Crystal, Space group, Case, Functional, Frequency below which heat is carried (50%) [cm-1], Frequency below which heat is carried (90%) [cm-1]
Se2S, #4, at 300 K, r2SCAN+rVV10, 44, 99
Ca2Sb, #139, at 300 K, r2SCAN+rVV10, 61, 166
Mn3Sn2, #62, at 600 K, r²SCAN, 41, 116
FeAl2, Fddd, at 300 K, r²SCAN, 134, 270
Sr2NiMoO6, #87, at 300 K, r2SCAN+U, 101, 289
La5InS8, #82, at 600 K, r²SCAN, 34, 108
InCr2VO6, #146, at 300 K, r2SCAN+U, 72, 173
CaAl2O4-II, -, at 600 K, r²SCAN, 68, 448
BiMnO(AsO4), #2, at 300 K, r2SCAN+U, 38, 143
ZrAl8C7, #166, at 300 K, r²SCAN, 147, 378
SrGaSbO, #186, at 300 K, r²SCAN, 54, 107
PdPS, #60, at 300 K, r2SCAN+rVV10, 54, 124